First-principles data

When monoclinic indium(II) selenide (start: r²SCAN) is calculated with G₀W₀@r2SCAN, the minimum direct gap from r²SCAN-based G₀W₀ is 1.77 eV and the direct QP gap minus fundamental QP gap (G_0W_0 from r2SCAN) is 0.42 eV. In experiments on InSe (hexagonal layered), the smallest direct gap is 1.4 eV. We ran r²SCAN on YRuO3 (Pnma) and found that its net magnetization is 0.00 Bohr magnetons per atom. When orthorhombic Sr2Ca3B3N6 (Fmmm, no. 69) is calculated with r2SCAN+rVV10, the V/N is 14.7 Å^3/atom. When orthorhombic Cs2PtO3 (Immm, no. 71) is calculated with r²SCAN, the E_f is -1.09 eV/atom.